Simulation summary

## LiNi₂Si [Fm3̄m]
r²SCAN+rVV10 results
heat of formation: -0.50 eV atom⁻¹

## SrCu₂Sn₂ [C2/m]
HSE06 results
remark: without LO-TO splitting
highest phonon wavenumber at q = 0 (without LO–TO splitting): 200 cm^-1

## Ga₂NP [P4̄m2]
HSE06 results
lowest optical phonon frequency at Γ (imaginary shown as negative): 91.61 cm^-1

## Cu₆As₂O₆SeS [R3]
r2SCAN results
density of states N(E) averaged over approximately E_F ± 0.4 eV: 0.382 states/eV per atom

## PbHgSSe [P3m1]
PET-OMat-S (machine-learned potential) results
lowest optical phonon frequency at Γ (imaginary shown as negative): 32.37 cm^-1
isotropic average of the lattice thermal conductivity tensor at 300 K: 0.909 W/m·K
in-plane (⊥ c) lattice thermal conductivity at 300 K: 1.050 W/m·K
c-axis κ_lat at 300 K: 0.627 W/m·K
directionally averaged lattice thermal conductivity at 300 K without isotope scattering: 0.911 W/m·K

## Ti₃WN₂ [Imm2]
PET-OMat-S (machine-learned potential) results
remark: without LO-TO splitting
highest phonon wavenumber at q = 0 (without LO–TO splitting): 650 cm^-1

## GaAlN2 [R-3m], +2.4% uniaxial strain along [11-20], other dimensions held
PET-OMat-S (machine-learned potential) results
energy relative to the unstrained structure: 7.452 meV atom⁻¹
tension-positive uniaxial stress: 10.69 GPa

## MgPtO3 [Cmcm]
GAM results
heat of formation: -0.98 eV atom⁻¹

## Pt₂Ni₂CuRu₃ [Fmmm], -1% biaxial strain in the (001) plane
HSE06 results
density of states N(E) averaged over approximately E_F ± 0.2 eV: 0.709 states/eV per atom
energy relative to the unstrained structure: 2.840 meV atom⁻¹
average in-plane normal stress (+ tensile, − compressive): -3.856 GPa

## Cu₂CdSiS₄ [Pc], on the lattice of Cu2ZnSiS4
HSE06 results
computed E_g: 2.80 eV
experiment: unstrained Cu2CdSiS4 (orthorhombic, Pmn21): band gap = 2.45 eV

## ordered InSb₀.₅As₀.₅ [P3m1]
r2SCAN results
ρ: 5.561 g/cm³
mean nearest-neighbour (NN) spacing: 2.700 angstrom
a-axis lattice constant: 4.468 angstrom
unit-cell parameter c: 7.362 angstrom
average distance from the Sb site to its 4 nearest neighbors: 2.800 angstrom

## AuCu₄Sb [F4̄3m]
PET-OMat-S (machine-learned potential) results
shear modulus (VRH average): 34.85 GPa
E_VRH: 95.18 GPa
elastic stiffness constant C11: 154.6 GPa
elastic stiffness constant C12: 99.46 GPa
elastic stiffness constant C44: 40.75 GPa
Poisson's ratio from the Hill-averaged bulk and shear moduli: 0.365

## Au₃Al [P4/mmm]
r2SCAN results
atomic volume: 16.8 Å³ per atom

## Sc₃Ru₂Pt [Cmmm]
PET-OMat-S (machine-learned potential) results
atomic volume: 16.9 Å³ per atom

## CuAgCdGeS2Te2 [C2], on the lattice of CuAgCdSiS2Te2
PBEsol results
remark: without LO-TO splitting
highest phonon wavenumber at q = 0 (without LO–TO splitting): 326 cm^-1

## LaZnAl [Imma]
LDA results
density of states N(E) averaged over approximately E_F ± 0.2 eV: 0.577 states/eV per atom